{"compound": "HfF4(100) with one added HfF4 unit", "system": "reaction Hf(acac)4* → Hf(acac)4(g) at the added Hf atom (originally bonded to 6 F), 1.52 nm^2 surface supercell", "method": "rev-vdW-DF2//r²SCAN+rVV10", "remark": "not checked against measurements; a state may be metastable; crowded by its periodic images", "energy required for desorption of the etch product [eV]": 2.49}
{"compound": "alpha-AlF3 (01-12), 5-fold coordinated site", "system": "reaction Al(SCH3)2* + F* → Al vacancy + AlF(SCH3)2(g) at a top Al atom (originally bonded to 5 F), 1.92 nm^2 surface supercell", "method": "ωB97M-V//r²SCAN+rVV10", "remark": "not checked against measurements; a state may be metastable", "energy required for desorption of the etch product [eV]": 5.17}
{"compound": "fluorinated α-phase Al2O3(0001) with 15.3 F per square nanometre", "system": "reaction Al(HCOO)* + 2 F* → Al vacancy + AlF2(HCOO)(g) at a top Al atom (originally bonded to 3 O and 3 F), 1.37 nm^2 surface supercell", "method": "HSE06-D3(BJ)//r²SCAN+rVV10", "remark": "not checked against measurements", "energy required for desorption of the etch product [eV]": 3.72}
{"compound": "amorphous HfO2 with 6.7 F/nm²", "system": "reaction Hf(HCOO)4* → Hf vacancy + Hf(HCOO)4(g) at a top Hf atom (originally bonded to 5 F and 1 O), 1.19 nm^2 surface supercell", "method": "RPBE//r²SCAN+rVV10", "remark": "not checked against measurements; a state may be metastable; one patch of a glass that a learned potential made; the surface is metastable, as it has a lower form", "energy required for desorption of the etch product [eV]": 1.66}
{"compound": "F-terminated bixbyite In2O3(111) (3.4 F nm⁻²)", "system": "reaction In(NMe2)2* + F* → In vacancy + InF(NMe2)2(g) at a top In atom (originally bonded to 3 O and 3 F), 1.78 nm^2 surface supercell", "method": "ωB97M-V//r²SCAN+rVV10", "remark": "not checked against measurements; a state may be metastable", "energy required for desorption of the etch product [eV]": 5.75}
{"compound": "fluorinated β-Ga2O3(010), with 11.6 F per nm²", "system": "reaction Ga(Me2amd)* + 2 F* → Ga vacancy + GaF2(Me2amd)(g) (Me2amd = N,N'-dimethylacetamidinate) at a top Ga atom (originally bonded to 3 F and 2 O), 1.37 nm² cell", "method": "r²SCAN+rVV10", "remark": "not checked against measurements; the surface is metastable, as it has a lower form", "energy required for desorption of the etch product [eV]": 5.61}
{"compound": "fluorinated w-ZnO(10-10) (11.9 F/nm²)", "system": "reaction Zn(CH3CN)* + 2 F* → Zn vacancy + ZnF2(CH3CN)(g) at a top Zn atom (originally bonded to 4 F and 1 O), 1.34 nm^2 surface supercell", "method": "HSE06-D3(BJ)//r²SCAN+rVV10", "remark": "not checked against measurements; the surface is metastable, as it has a lower form", "energy required for desorption of the etch product [eV]": 2.83}
{"compound": "amorphous HfF4", "system": "reaction Hf(hfac)2* + 2 F* → Hf vacancy + HfF2(hfac)2(g) at a top Hf atom (originally bonded to 6 F), 1.39 nm^2 surface supercell", "method": "r²SCAN+rVV10", "remark": "not checked against measurements; a state may be metastable; one site of one small amorphous model", "energy required for desorption of the etch product [eV]": 3.44}
{"compound": "(10-14) facet of NiCl2", "system": "reaction Ni(NMe3)* + 2 Cl* → Ni vacancy + NiCl2(NMe3)(g) at a top Ni atom (originally bonded to 5 Cl), 1.44 nm^2 surface supercell", "method": "r²SCAN+rVV10", "remark": "not checked against measurements", "energy required for desorption of the etch product [eV]": 3.23}
{"compound": "ScF3(100) at its sixfold site", "system": "reaction ScCl2* + F* → Sc vacancy + ScFCl2(g) at a top Sc atom (originally bonded to 6 F), 1.62 nm² cell", "method": "r²SCAN+rVV10", "remark": "not checked against measurements; includes a rearrangement of the surface; the vacancy's form may be peculiar to r2SCAN+rVV10", "energy required for desorption of the etch product [eV]": 4.73}
{"compound": "amorphous ZrF4", "system": "reaction ZrCl2* + 2 F* → Zr vacancy + ZrF2Cl2(g) at a top Zr atom (originally bonded to 6 F), 1.39 nm^2 surface supercell", "method": "rev-vdW-DF2//r²SCAN+rVV10", "remark": "not checked against measurements; a state may be metastable; one site of one small amorphous model", "energy required for desorption of the etch product [eV]": 2.00}